Computed values

Compound	Space group	Theory	Remark	Highest polar longitudinal optical phonon frequency [cm-1]	expt.
WSeS (tungsten sulfoselenide)	#164	r²SCAN and r²SCAN+rVV10	-	429	-
Ni5SnO4(BO3)2	Pnma	r²SCAN+U and HSE06	-	1359	-
Tl$_2$Ti$_4$O$_9$	#12	r²SCAN	has imaginary modes	922	-
Li$_2$ZrTeO$_6$	#146	r²SCAN	-	831	-
CoAsO$_4$	#12	r²SCAN+U and r²SCAN+U+rVV10	-	737	-
Cu$_2$MgO$_4$	#88	r²SCAN	-	708	-
Na$_2$CoCl$_4$ (sodium tetrachlorocobaltate)	#62	r²SCAN+U and HSE06	-	343	-
α-chromium tetrafluoride	-	r²SCAN+U+rVV10 and HSE06	-	845	-
CaAlSiH	P3m1	r²SCAN	-	1376	-
WMoSe$_3$S	#187	r²SCAN and r²SCAN+rVV10	-	423	-
zinc-blende aluminum antimonide	-	r²SCAN and r²SCAN+rVV10	-	337	zone-centre LO phonon = 340 cm⁻¹ (300 K)
BaSnGeO5	C2/c	r²SCAN	-	831	-